Calculated properties

We ran PBE0-D3(BJ)/SMD//B3LYP-D4 with no outer waters on the aqueous half-reaction [Cu(OH)4]⁻ + H⁺ + e⁻ ⇌ [Cu(OH)3(H2O)]⁻ (remark: the same calculation in ωB97M-V/SMD missed its lab check; the method's mean absolute error on like measurements is 0.38 V) and found that its standard reduction potential vs. SHE is 1.47 V.
When the interface between fcc Ir(111) and WSi2(110) (space group C11b) (listed from the bottom up, matched at 3:1 surface cells, strained by up to 2.3%, close-packed rows parallel) is calculated with r2SCAN meta-GGA (remark: an idealized interface), the Ir–WSi2 interlayer spacing (Ir bottom, WSi2 top) is 2.18 angstrom, the nearest-neighbour Ir–Si distance from the lower Ir to the upper WSi2 is 2.35 angstrom and the nearest-neighbour Ir–W distance from the lower Ir to the upper WSi2 is 2.71 angstrom.
When an unsupported 8-cation-layer (111) slab cleaved from ferroelectric o-ZrO2 (Pca21) (polar axis c, with 4 H2O taken up on each face and 1 × (H⁺ taken off on the positive face and H⁺ added on the negative face) per 46 Å² cell) is calculated with r2SCAN+rVV10 (remark: not checked against measurements), the average bond distance in metal layer 7 counting from the positively polarised surface is 2.147 angstrom and the average bond distance in metal layer 8 counting from the positively polarised surface is 2.148 angstrom.
When the product complex of the gas-phase ligand exchange NbI5 + Al(CH3)3 → Nb(CH3)I4 + Al(CH3)2I (singlet) is calculated with ωB97X-D3(BJ), the ΔS(298 K, 1 bar) relative to separated reactants is -183.9 J/(mol K), the length of the additional I-Al bond between the two reactants is 2.64 angstrom, the Mayer bond order for the additional inter-reactant I-Al bond is 0.59 and the Hirshfeld charge of the first reactant fragment is 0.15 e.
We ran HSE06 on r2SCAN geometries on an O atom (neighbours Ga at 1.86 Å (which has 3 O), Ga at 1.88 Å (4 O), In at 2.23 Å (5 O); 3.09 Å from the defect) at an O vacancy (charge +1; the missing O was bonded to 1 In, 1 Ga and 1 Zn; nearest metals Ga at 1.7 Å, Zn at 2.0 Å, In at 2.5 Å, Ga at 3.1 Å and In at 3.4 Å) in In-Ga-Zn oxide (amorphous, 1:3:2 metal atomic ratio) (remark: not checked against measurements; a learned potential made the glass; this form is never the stable one in HSE06) and found that its ¹⁷O isotropic hfcc is -50.2 MHz, its principal ¹⁷O HFCC (smallest in magnitude) is -35.3 MHz, its intermediate-magnitude principal value of the ¹⁷O hyperfine tensor is -35.7 MHz and its ¹⁷O hyperfine principal value (largest in magnitude) is -79.6 MHz.
When Cr incorporated on the Si sublattice (Cr_Si) in alpha-quartz silica (charge -2, spin 2, about C2 symmetry, nucleus: Cr with 4 O at 1.97 to 1.98 Å, part of the defect and with the most spin) is calculated with DD-PBE0 on HSE06 geometries (remark: transition-metal guests' couplings missed their lab check; the orbital term is left out, and may be large), the A_iso(⁵³Cr) is 25.0 MHz and the ⁵³Cr dipolar hyperfine coupling A_dip (A∥ = A_iso + 2A_dip) is -5.21 MHz.
We ran BEEF-vdW on rev-vdW-DF2 geometries on an ordered monolayer of the phosphonic acid C7H9O3P (R-PO(OH)2 → RPO3H* + H*, R = benzyl, H* on a surface anion) on bare wurtzite ZnO(10-10) (2.98 molecules per nm², 1 per cell) (remark: not checked against measurements) and found that its ΔE_rxn per molecule (vs uncoated surface + gas, negative if favourable) is -3.22 eV.
We ran r2SCAN+rVV10 on a free-standing rock-salt (Fm-3m) MgO(210) slab with 14 cation layers (bare) (remark: not checked against measurements) and found that its layer-resolved ECoN averaged over both slab faces, cation layer 7 from the surface is 6.0.
When the gas-phase reaction ZrF4(NHMe2) → ZrF4 + HNMe2 is calculated with PBE0-D3(BJ), the interatomic distance from zirconium to the nitrogen atom of the leaving ligand in the reactant is 2.442 angstrom, the total Mayer-Wiberg bond order to the leaving ligand is 0.28, the relaxed force constant (1/compliance constant) of the scissile bond is 84 N/m, the Q_Bader(L), L = leaving ligand, reactant geometry is 0.10 e and the vertical electronic dissociation energy (unrelaxed fragments) is 136 kJ/mol.
We ran RPBE//r2SCAN+rVV10 on the etch step F2(g) → F (on a further Ge) + F (on its neighbour Ge and a further Ge), with the surface's Ge-Ge parted (the first reaction of F2 near the Si-Ge back bond of (*Ge)2SiF2; once the site has reacted with 1 F2) on Si0.5Ge0.5(100)-(2×1), with one F on each dimer atom (at a site where one Ge atom starts bonded to Si at 2.37, Ge at 2.43, Ge at 2.44, Ge at 2.44 Å, 1.22 nm² cell) (remark: r2SCAN+rVV10 missed its lab check on barriers; another bond may react more easily; one random arrangement of the alloy) and found that its barrier height measured from the adsorbed state is 0.10 eV, its energy of the transition state relative to the isolated reactants is 0.28 eV, its transition-state energy relative to the final state, E_TS − E_FS is 4.07 eV and its overall barrier (largest rise from any state to a later one) is 0.28 eV.
We ran optB88-vdW//r2SCAN+rVV10 on the reaction [C5H14NSi]* + Ta(NMe2)5 → NMe2* + [C5H14NSi]Ta(NMe2)4* (Ta(NMe2)5 = pentakis(dimethylamido)tantalum) at a full inhibitor layer of (dimethylamino)trimethylsilane (bound by SiMe3(NMe2) → SiC5H14N* + ½ H2; 1.9 per nm²), less one molecule per cell, on pristine Ru(0001) (1.57 nm² cell) (remark: not checked against measurements; from a constrained structure, not a true saddle) and found that its apparent barrier (transition state vs. separated reactants) is 1.99 eV and its barrier height measured from the adsorbed state is 3.55 eV.
We ran r2SCAN meta-GGA on slip by 1/6[11-2] on (111) in indium arsenide (space group F-43m, cubic) (in the glide set, with 10×10²⁰ free electrons per cm³) (remark: not checked against measurements) and found that its unstable stacking fault energy γ_usf with relaxation only normal to the slip plane is 1026 mJ/m², its position of the unstable stacking fault as a fraction of the slip vector (normal relaxation only) is 0.5, its theoretical shear strength from the maximum slope of the γ-surface slip path, with relaxation only perpendicular to the slip plane is 13.27 GPa and its GSFE at full slip (normal relaxation only) is 40.0 mJ/m².
When the removal of one surface atom as MoCl4(g) on clean Mo(110) surface after uptake of 7.2 Cl atoms/nm² (0.84 nm² cell) is calculated with RPBE//r2SCAN+rVV10 (remark: not checked against measurements; an upper bound), the lowest-energy removal cost among the sites examined, any ligands taken off the surface is 6.30 eV.
When the reaction [C5H14NSi]* + AlCl3 → Cl* + [C5H14NSi]AlCl2* at a full inhibitor layer of (dimethylamino)trimethylsilane (bound by SiMe3(NMe2) → SiC5H14N* + ½ H2; 2.0 per nm²) on pristine W(110) (1.48 nm² cell) is calculated with rev-vdW-DF2//r2SCAN+rVV10 (remark: not checked against measurements; a higher saddle may lie on the way; from a constrained structure, not a true saddle), the apparent barrier (transition state vs. separated reactants) is 0.46 eV and the barrier height measured from the adsorbed state is 1.72 eV.
When a N–H defect pair (N_O–H_i) in hafnium silicate (space group I41/amd, tetragonal) (charge +1, spin 1/2, about C1 symmetry, nucleus: Hf with 7 O at 2.04 to 2.30 Å, 1 N at 2.23 Å and 1 H at 2.55 Å, 2.23 Å from the atom with the most spin) is calculated with HSE06 hybrid DFT (remark: this charge is never the stable one), the spin density integrated over the atom's Voronoi cell is -0.010 electrons and the N_d↑ − N_d↓ in the atom's PAW sphere is -0.010 electrons.
When a Zn atom (bonded to 4 O at 1.89 to 2.15 Å) in amorphous In-Ga-Zn oxide (In:Ga:Zn = 2:2:1) (defect-free, quenched sample 5) is calculated with r2SCAN meta-GGA (remark: such values missed their lab check; a learned potential made the glass; the sign means little, as η is near 1), the electric quadrupole interaction constant C_Q(⁶⁷Zn) is 20.3 MHz and the quadrupolar asymmetry parameter η_Q is 0.91.
We ran B2GP-PLYP-D3(BJ)//ωB97X-D3(BJ) on the gas-phase ion-pair formation e⁻ + ReO2F → ReOF⁺ + O⁻ + e⁻ (remark: not checked against measurements) and found that its thermochemical threshold E_th(0 K) is 14.99 eV.
We ran r2SCAN meta-GGA on an In atom (bonded to 6 O; 3.74 Å from the defect) at an O vacancy holding two H (charge 0; as two H on metals; the missing O was bonded to 2 In and 1 Zn; nearest metals In at 2.0 Å, Zn at 2.1 Å, In at 2.1 Å, Zn at 3.6 Å and Zn at 3.6 Å) in amorphous InGaZnO4 of low density (5.53 g/cm³) (remark: such values missed their lab check, which had only other elements; a learned potential made the glass) and found that its ¹¹⁵In NQCC (C_Q) is -175 MHz and its quadrupolar asymmetry parameter η_Q is 0.14.
We ran r2SCAN+rVV10 on ZrO2:Ce (Pca2₁, Ce on 12.5% of cation sites) (stress-free, one quasi-random Zr28Ce4O64 cell) and found that its ECN of Ce is 6.8, its average length of bonds to Ce is 2.272 angstrom, its ECN of Zr is 6.7, its average length of bonds to Zr is 2.150 angstrom, its ECN of O is 3.4 and its average length of bonds to O is 2.160 angstrom.
We ran r2SCAN+rVV10 on the reaction Ga(CH3)3(g) → Ga(CH3)2* + CH3* (dissociative adsorption; Ga(CH3)2 goes to the N rest atom and CH3 to the Al adatom) at an adatom and the nearest rest atom (bare Al and bare N) on clean (2×2)-reconstructed AlN(000-1) with aluminum adatoms (1.00 nm² cell) and found that its ZPE correction to the activation barrier, relative to the adsorbed state is -0.03 eV, its ZPE contribution to the saddle-point energy relative to the separated reactants is -0.04 eV, its ZPE(adsorbed state before reaction) − ZPE(separated reactants) is -0.01 eV and its zero-point energy correction to the reaction energy from the separated reactants to the product is -0.01 eV.
We ran B2GP-PLYP-D3(BJ)//ωB97X-D3(BJ) on gaseous Co(MeCp)⁻ (quartet, anion of: (methylcyclopentadienyl)cobalt) (remark: the doublet is spin-contaminated, so the true gap may differ much) and found that its E_el(doublet) − E_el(quartet) is 0.28 eV.
We ran r2SCAN-D4//PBE0-D3(BJ) on the gas-phase reaction GaH2Me → GaHMe + H (remark: not checked against measurements) and found that its bond dissociation enthalpy, ΔH_298 is 327.2 kJ/mol.
We ran LAK on r2SCAN geometries on an In atom (bonded to 4 O; to 5 O without the defect; 2.54 Å from the defect) at an O vacancy holding one H (charge +1; as H on metal; the missing O was bonded to 2 In and 2 Zn; nearest metals Zn at 2.0 Å, In at 2.3 Å, Zn at 2.4 Å, In at 2.5 Å and Zn at 2.9 Å) in In-Ga-Zn oxide (amorphous, 5:1:6 metal atomic ratio) (remark: such values missed their lab check, which had only other elements; a learned potential made the glass) and found that its ¹¹⁵In NQCC (C_Q) is 347 MHz.
When sulfur substituted for nickel at the (101) twin boundary in MnP-structured NiSi (one solute atom per 1.01 nm²) is calculated with RPBE (remark: not checked against measurements; the fracture surfaces are metastable), the ΔW_sep per solute atom (Rice-Wang), solute at the most stable site of either fracture surface, negative for embrittlement is -2.54 eV.
We ran transition-state theory on r2SCAN+rVV10 on a single Cu adatom at a B step (with a triangular microfacet) of Al(111) (remark: this method missed its lab check on barriers; the prefactor is assumed, and may be tenfold off; only a scale, as the barrier is under 3 kT) and found that its per-path rate constant for interlayer exchange down the step at 25 °C is 1.6e+12 s⁻¹, its per-path rate constant for interlayer exchange down the step at 100 °C is 1.8e+12 s⁻¹, its per-path rate constant for interlayer exchange down the step at 250 °C is 2e+12 s⁻¹ and its per-path rate constant for interlayer exchange down the step at 400 °C is 2.1e+12 s⁻¹.
We ran PBEsol + Boltzmann transport with a constant relaxation time on B4Ir3Zr (space group P63/m, hexagonal) (r2SCAN structure) (remark: the same calculation in r2SCAN missed its lab check on Hall coefficients for a constant mean free path; so anisotropic that a polycrystal's value can lie far from the mean) and found that its ordinary Hall coefficient for B ∥ a and ω_cτ ≪ 1 at 295 K (R_H < 0 for electrons) is -3.01 ×10⁻¹⁰ m³/C, its ordinary weak-field Hall coefficient at 295 K with the field along the c axis (negative for electron-like carriers) is 4.50 ×10⁻¹⁰ m³/C and its directionally averaged low-field Hall coefficient R_0 at T = 295 K is -0.509 ×10⁻¹⁰ m³/C.
We ran r2SCAN+rVV10 on niobium- and nitrogen-doped tetragonal ZrO2 (space group P42/nmc) with Nb on 6.25% of the cation sites and N on 3.12% of the anion sites (stress-free, one quasi-random Zr30Nb2O62N2 cell) and found that its calculated density is 6.088 g cm⁻³ and its effective phonon frequency of the polar modes is 212 1/cm.
When the reaction GeCl3(O2CH)(g) + e⁻ → GeCl3⁺(g) + O2CH(g) + 2e⁻ is calculated with ωB97M-V//ωB97X-D3(BJ) (remark: not checked against measurements), the thermochemical threshold E_th(0 K) is 12.32 eV.
When a Zn atom (neighbours O at 1.85, 1.92, 2.01 and 2.48 Å; nearest metal Zn at 2.98 Å; 1.92 Å from the defect) at an O vacancy (charge +2; the missing O was bonded to 3 In and 1 Zn; nearest metals Zn at 1.9 Å, In at 2.3 Å, In at 2.6 Å, In at 2.7 Å and In at 3.2 Å) in a-InZnO (In:Zn = 2:1) is calculated with r2SCAN ΔSCF (remark: not checked against measurements; a learned potential made the glass; without the cell's charged background, about 0.2 eV higher per unit of positive charge), the E_B(Zn 2p) − ⟨E_B(Zn 2p, defect-free film)⟩ is 0.54 eV.
When gaseous WO(OH) (name: hydroxooxotungsten) is calculated with PBE0-D3(BJ)//ωB97X-D3(BJ) (remark: not checked against measurements), the IE_v is 8.84 eV, the adiabatic ionisation energy is 8.10 eV and the vertical electron affinity (VEA) is 1.21 eV.
We ran PBE0-D3(BJ)//ωB97X-D3(BJ) on the gas-phase dissociation CoCp → Co + Cp (remark: not checked against measurements) and found that its ΔE_diss(0 K) is 2.83 eV.
We ran detailed balance with unit sticking on optB88-vdW//rev-vdW-DF2 on CoH(PF3)4(ads) on CoAl(110) with Al/Co termination (remark: the same calculation in rev-vdW-DF2 missed its lab check on binding energies) and found that its log10 k_des(200 °C) in s⁻¹ is 10.5, its log10 k_des(300 °C) in s⁻¹ is 11.7 and its log10 k_des(400 °C) in s⁻¹ is 12.5.